First-principles data

We ran r2SCAN on a Zn atom (bonded to 4 O at 1.87 to 2.11 Å) in amorphous indium gallium zinc oxide with an atomic ratio of In:Ga:Zn = 1:3:6 (undefected host, quenched structure no. 4) (remark: such values missed their lab check; a learned potential made the glass) and found that its ⁶⁷Zn NMR quadrupolar coupling parameter C_Q is -29.8 MHz and its electric-field-gradient (EFG) asymmetry η is 0.40. We ran HSE06 on r2SCAN geometries on a Zn atom (bonded to 4 O; to 5 O without the defect; 3.54 Å from the defect) at interstitial H (charge -1; as a hydroxyl; nearest metals Ga at 2.4 Å, Zn at 2.6 Å, Ga at 2.6 Å, In at 2.7 Å and In at 2.9 Å) in a-InGaZnO₄ (cooling rate 3 K/ps) (remark: such values missed their lab check; a learned potential made the glass; metals trap two of the electrons, and in HSE06 such forms are almost never as stable as charge +1; includes a lasting rearrangement of the glass) and found that its ⁶⁷Zn NMR quadrupolar coupling parameter C_Q is 18.6 MHz.